First-principles data

Task: estimate the HSE result for 2H-SiC (P6_3mc).
Answer: calculated band-gap energy 3.17 eV
As measured, SiC (P63mc) has a band gap of 3.2 eV (2H).

Q: What does r²SCAN give for AlRhFe4Si4 (P4mm)?
A: The calculated band-gap energy is 0.00 eV.

Q: What does HSE give for K2BaMo2O8 (R-3m)?
A: The calculated band-gap energy is 5.96 eV.

Q: What does r²SCAN give for Hf2Mo2C3 (C2/m)?
A: The calculated band-gap energy is 0.00 eV.